H⁺ release from [Ru(C2HO4)(H2O)5]²⁺ yielding [Ru(C2O4)(H2O)4]⁺ + H2O in water (ligand, in any protonation state: oxalate) was studied in PBE0-D3(BJ)/SMD//B3LYP-D4 with 12 explicit outer waters (remark: the same calculation in ωB97M-V/SMD missed its lab check; the method's mean absolute error on like measurements is 2.2 log units; a structure keeps a stray imaginary mode), where its acid dissociation constant (pKa) at 25 °C equals -4.5. The reaction MoCl5 → MoCl4* + Cl* at a full inhibitor layer of acetic acid (bound by AcOH → C2H3O2* + ½ H2; 7.6 per nm²), less one molecule per cell, on bare Ru(0001) (1.57 nm² cell, gas at 10 Pa) was studied in transition-state theory on r2SCAN+rVV10 (remark: not checked against measurements; from a constrained structure, not a true saddle; the adsorbed precursor is ionized, so this holds only at about one per cell; the inhibitors move aside, over an unknown barrier; the product can fall back, so it assumes a further step that takes 1 s; the top may be a constrained point on the way into the layer; with estimated vibrations), where its common logarithm of the net per-site reaction rate in s⁻¹ at 250 °C, competition from other reactions ignored equals 3.5, its common logarithm of the net per-site reaction rate in s⁻¹ at 400 °C, competition from other reactions ignored equals 2.4 and its common logarithm of the net per-site reaction rate in s⁻¹ at 550 °C, competition from other reactions ignored equals -0.3. Within ωB97M(2)//PBE0-D3(BJ), the gas-phase reaction SiF3 → SiF2 + F is found to have a bond dissociation enthalpy at 298 K of 423.6 kJ/mol. One triplet O2 molecule in low-density SiO2 glass (guest in the most stable position of one cell, its centre 3.25 Å from the nearest atom of the empty glass, nearest guest–host pair O–O at 3.19 Å) was studied in r2SCAN+rVV10 (remark: not checked against measurements; the glass is a bond-switching model; the search can miss sites where the gas takes an electron or reacts), where its binding energy of the dissolved species in the host (free gas as zero, negative if bound) equals -0.27 eV and its E_sol(with ZPE) − E_sol(without ZPE) equals 0.02 eV. the electron-induced dipolar dissociation of gaseous CoCl(NH2) into CoCl⁺ and NH2⁻ was studied in B2GP-PLYP-D3(BJ)//ωB97X-D3(BJ) (remark: not checked against measurements; an electronic state is unsure), where its Eth (thermochemical, 0 K) equals 11.36 eV. Within DFT-PBEsol, the tetragonal P42/nmc phase of Hf0.5Zr0.5O2 with Y (6.25% of cation sites) and Ti (3.12% of cation sites), charge-balanced by vacancies on 1.56% of the O sublattice (fully relaxed, single Zr15Hf14Y2TiO63 SQS) (remark: the same calculation in r2SCAN+rVV10 missed its lab check) is found to have a total energy relative to the ferroelectric orthorhombic phase (Pca21) of 6.5 meV per formula unit. gaseous GaMe2F (name: fluorodimethylgallium) was studied in ωB97M-V//ωB97X-D3(BJ), where its ionisation energy (vertical) equals 10.33 eV. the gas-phase reaction Fe(C2Me2)(CO)4 → Fe(C2Me2)(CO)3 + CO (C2Me2: 2-butyne) was studied in a collision-limit estimate on ωB97M-V//PBE0-D3(BJ) (remark: not checked against measurements), where its maximum possible log10 k∞ at 200 °C, k∞ in s⁻¹ equals 11.3 and its maximum possible log10 k∞ at 300 °C, k∞ in s⁻¹ equals 12.5.